Simulation summary

We ran HSE06 on r2SCAN+rVV10 geometries on polar orthorhombic (Pca21) Hf0.5Zr0.5O2 with Lu on 6.25% of the cation sites and compensating vacancies on 1.56% of the O sites (clamped to the polar phase's (001) plane at 0% biaxial strain, in its own lowest orientation, one quasi-random Hf15Zr15Lu2O63 cell) (remark: not checked against measurements) and found that its highest occupied energy level vs. that of the ferroelectric Pca2_1 film, aligned on the anions is 0.00 eV and its CBM relative to the polar Pca21 film's CBM, anion-aligned is 0.00 eV.
When polar o-ZrO2 with 6.25% of the cations replaced by Mg and 3.12% of the O sites left vacant as compensation (lattice-matched to the polar phase's (111) plane under 0% biaxial strain, own minimum-energy orientation, cation disorder from a single Zr30Mg2O62 SQS) is calculated with HSE06 on r2SCAN+rVV10 geometries (remark: not checked against measurements), the highest occupied energy level vs. that of the ferroelectric Pca2_1 film, aligned on the anions is 0.00 eV and the CBM relative to the polar Pca21 film's CBM, anion-aligned is 0.04 eV.